Simulation summary

According to r2SCAN+rVV10, the reaction CH3* → CH3(g) (desorption of a radical) at a surface Ga atom at the trench's edge on otherwise clean GaAs(001)-β2(2×4) (a neighbouring As bears nothing, 2.55 nm² cell) (remark: not checked against measurements) has an energy change on desorption of 1.58 eV.

At the r2SCAN on r2SCAN+rVV10 geometries level, a C atom (bonded to H, N and C, and to Si of the surface) of intact adsorbed pyrrole on (111)-oriented CoSi₂ with a bare surface ending in the atomic planes Si, Co, Si (at a coverage of 0.91/nm²) shows a C Bader charge (ground state) of -0.02 e, a q_Bader(C) with the core hole (hole charge included) of -0.92 e and a Bader electrons gained by the adsorbate upon core-hole creation (overestimates the charge transfer) of 0.63.

According to r2SCAN on r2SCAN+rVV10 geometries, a surface N atom (bonded to 2 H and Si, and to B of the adsorbate; donating an H bond to N; 0.1 Å above the adsorbate-free surface's top heavy atom) beside intact adsorbed BCl3 on NH₂/H-terminated Si(100)-(2×1) (one of each per dimer, all NH₂ on the same side of the dimer row) (at a coverage of 0.85/nm²) has a N Bader charge (ground state) of -1.70 e and a q_Bader(N) with the core hole (hole charge included) of -1.55 e.

According to RPBE ΔSCF on r2SCAN+rVV10 geometries, a surface N atom (bonded to H and 5 Ti; level with the adsorbate-free surface's top heavy atom) beside reacted CF3COOH (split into C2F3O2 (on Ti) and H (on N)) on clean (100) surface of TiN (at a coverage of 0.86/nm²) (remark: its lab check passed, but had no case like this; other products may be lower) has a N 1s BE (vs. E_F, one-point calibration to experiment) of 397.65 eV and a ΔE_B(N 1s) relative to the substrate line of 0.43 eV.